Calculated properties

detailed balance with unit sticking on rev-vdW-DF2 predicts that SiI3OCH3 adsorbed on Si-terminated HfSi(210) (axes b < c < a) (remark: this method missed its lab check on binding energies; an adsorbate has partly split; some starts fell apart, so it may be short-lived) has a log10(kd/s⁻¹) for desorption at 200 °C of -10.9, a log10(kd/s⁻¹) for desorption at 300 °C of -6.1 and a log10(kd/s⁻¹) for desorption at 400 °C of -2.7.
detailed balance with unit sticking on RPBE//rev-vdW-DF2 gives Al(C2H5)Cl2 adsorbed on Al/Cu-terminated θ-CuAl2(101) (remark: the same calculation in rev-vdW-DF2 missed its lab check on binding energies) a log10(kd/s⁻¹) for desorption at 200 °C of 12.2, a log10(kd/s⁻¹) for desorption at 300 °C of 13.1 and a log10(kd/s⁻¹) for desorption at 400 °C of 13.6.